wurtzite Al0.67Sc0.33N with Ca on 12.5% of the cation sites and compensating vacancies on 4.17% of the N sites, stress-free, one quasi-random Al26Sc16Ca6N46 cell
functional: r2SCAN+rVV10
mean Born effective charge of Al, ⊥ c: 2.60 e
average Born effective charge of Al, ∥ c: 2.71 e
mean Born effective charge of Sc, ⊥ c: 2.96 e
average Born effective charge of Sc, ∥ c: 3.28 e
mean Born effective charge of Ca, ⊥ c: 2.25 e
average Born effective charge of Ca, ∥ c: 2.40 e

wurtzite-type AlN with indium substituted on 33.3% of the cation sites, cell and ions relaxed to zero stress, single Al32In16N48 SQS cell
functional: r2SCAN+rVV10
mean Born effective charge of Al, ⊥ c: 2.58 e
average Born effective charge of Al, ∥ c: 2.70 e
mean Born effective charge of In, ⊥ c: 2.70 e
average Born effective charge of In, ∥ c: 2.89 e
mean Born effective charge of N, ⊥ c: -2.62 e
average Born effective charge of N, ∥ c: -2.77 e

wurtzite-structure AlN containing 8.33 at.% zinc and 8.33 at.% titanium relative to total cations, (0001) thin film under +1% biaxial strain, one quasirandom Al40Zn4Ti4N48 supercell
functional: r2SCAN+rVV10
mean Born effective charge of Al, ⊥ c: 2.60 e
average Born effective charge of Al, ∥ c: 2.77 e
mean Born effective charge of Zn, ⊥ c: 1.80 e
average Born effective charge of Zn, ∥ c: 2.08 e
mean Born effective charge of Ti, ⊥ c: 3.38 e
average Born effective charge of Ti, ∥ c: 4.12 e

wurtzite-type AlN with scandium substituted on 33.3% of the cation sites, cell and ions relaxed to zero stress, single Al32Sc16N48 SQS cell
functional: r2SCAN+rVV10
mean Born effective charge of Al, ⊥ c: 2.63 e
average Born effective charge of Al, ∥ c: 2.77 e
mean Born effective charge of Sc, ⊥ c: 3.00 e
average Born effective charge of Sc, ∥ c: 3.24 e
mean Born effective charge of N, ⊥ c: -2.76 e
average Born effective charge of N, ∥ c: -2.92 e